Formula; Theory; Remark; ΔE_form with CH4, NH3 and H2 gases as the energy reference [eV]
adsorbed CHCHNH on Al-terminated Ni2Al3(10-11); optB88-vdW//rev-vdW-DF2; the same calculation in rev-vdW-DF2 missed its lab check; 0.76